Calculated properties

SnO2 (P3221)
functional: DFT-PBEsol
formation energy: -1.40 eV per atom
lab value: SnO2 (tetragonal, P42/mnm): formation enthalpy = -581 kJ/mol, or -2.01 eV/atom (293 K)

Ga4TeSeS2 (Fmm2, #42)
functional: MACE-MPA-0 (machine-learned potential)
formation energy: -0.40 eV per atom